A surface Rh atom (bonded to 9 Rh, and to O of the adsorbate; 0.1 Å above the adsorbate-free surface's top heavy atom) beside reacted MoOCl4 (split into Cl2MoO (on Rh) and 2 × Cl (on Rh)) on bare Rh(111) (coverage 1.01 per nm²) was studied in RPBE ΔSCF on r2SCAN+rVV10 geometries (remark: its lab check passed, but had no case like this; other products may be lower), where its Rh 3d5/2 binding energy (referenced to the Fermi level, calibrated to one measured line) equals 307.09 eV and its Rh 3d5/2 binding energy shift relative to the substrate peak equals -0.13 eV.